According to DFT (r2SCAN), ScCuZn2 (space group F-43m) has a states at the Fermi level of 0.36 per eV per atom. At the DFT (r2SCAN) level, NaPdO(AsO4) (space group C2/c) shows a states at the Fermi level per eV per atom of its element (Pd 4d) of 0.58, a states at the Fermi level per eV per atom of its element (As 4s) of 0.021, a states at the Fermi level per eV per atom of its element (As 4p) of 0.025 and a states at the Fermi level per eV per atom of its element (O 2p) of 0.18. At the r²SCAN+rVV10 level, BaGe2Te4 (space group I4/m) shows an interband ε2 (0.5 eV) of 11, an interband ε2 (0.75 eV) of 6.5, an interband ε2 (1 eV) of 7.1, an interband ε2 (1.25 eV) of 6.5, an interband ε2 (1.5 eV) of 4.8 and an interband ε2 (2 eV) of 6.4. According to DFT (r2SCAN), Ca2NiAg (space group Amm2) has a states at the Fermi level of 0.43 per eV per atom. At the DFT (r2SCAN) level, CoZnGa (space group Pmmm) shows a nearest neighbours (Co–Ga) of 2.39 Å and a nearest neighbours (Co–Zn) of 2.48 Å. At the DFT (r2SCAN) level, Sr2Pd4GeSb3 (space group P-4m2) shows a formation energy of -0.8 eV/atom. According to DFT (r2SCAN), SrAu5Sb2 (space group Immm) has a width of hyperbolic range of 0.00 eV and a mean interband ε2 from 800 to 2500 nm of 29. At the r²SCAN with spin–orbit coupling level, Cs3KCu2As2 (space group Pm) shows a valence spin splitting of 5 meV, a valence spin splitting coefficient α of 0.08 eV Å and a conduction spin splitting of 0.00 meV.